According to r²SCAN+rVV10, triclinic ZrMg2Dy4GeO12 (space group P-1, no. 2) has a crystal density of 7.64 g cm⁻³ and a formation energy with respect to competing phases of 22 meV per atom.